{"compound": "NaAgSc2O4", "space_group": "P-3m1, No. 164", "method": "r2SCAN+rVV10", "ΔEf [eV atom⁻¹]": -2.8}
{"compound": "Rh2Sb", "space_group": "Fm-3m, No. 225", "method": "r²SCAN", "ΔEf [eV atom⁻¹]": -0.4}
{"compound": "Zr3NbN4", "space_group": "Pm-3m, No. 221", "method": "r²SCAN", "ΔEf [eV atom⁻¹]": -1.7}
{"compound": "MnGe3Te4", "space_group": "R3m, No. 160", "method": "r²SCAN", "ΔEf [eV atom⁻¹]": -0.1}
{"compound": "LiHf2TiN4", "space_group": "I-4m2, No. 119", "method": "r²SCAN", "ΔEf [eV atom⁻¹]": -1.8}
{"compound": "Nb4Re3Sn", "space_group": "Im-3m", "method": "r²SCAN", "ΔEf [eV atom⁻¹]": -0.1}
{"compound": "Rb2Sn2S5", "space_group": "Cmcm", "method": "r2SCAN+rVV10", "ΔEf [eV atom⁻¹]": -0.9}
{"compound": "Mg2Zr3Bi3", "space_group": "P6_3/mcm, No. 193", "method": "PBE", "ΔEf [eV atom⁻¹]": -0.1}
{"compound": "Sc2B2S", "space_group": "R-3m, No. 166", "method": "r²SCAN", "ΔEf [eV atom⁻¹]": -1.3}
{"compound": "α-NaVO3", "space_group": "C2/c", "method": "r²SCAN", "ΔEf [eV atom⁻¹]": -2.5, "measured": "formation enthalpy -1191.6 kJ/mol (monoclinic, 298 K)"}
{"compound": "Na2Ti(BO3)2", "space_group": "R-3", "method": "r²SCAN", "ΔEf [eV atom⁻¹]": -2.7}
{"compound": "Dy(OH)2Cl", "space_group": "P2_1/m, No. 11", "method": "rev-vdW-DF2", "ΔEf [eV atom⁻¹]": -2.2}